NiCrO4 (nickel chromate) (Cmcm)
functional: DFT (r2SCAN)
largest atomic moment: 1.57 μB
magnetisation: 0.00 T
lead of parallel spins over the best other order: -15 meV per magnetic atom

MoAlB MAB phase
functional: DFT (r2SCAN)
density: 6.41 g/cm³
energy above competing phases: -44 meV/atom
cohesive energy: 5.62 eV/atom
states at Fermi level: 0.22 per eV per atom
experimental value: density = 6.373 g/cm³

(001)-oriented AgIn2AsSe2 surface (I-4m2)
functional: r²SCAN+rVV10
surface energy: 0.32 J/m²

(102)-oriented luzonite Cu3AsS4 surface
functional: DFT (r2SCAN)
work function: 5.54 eV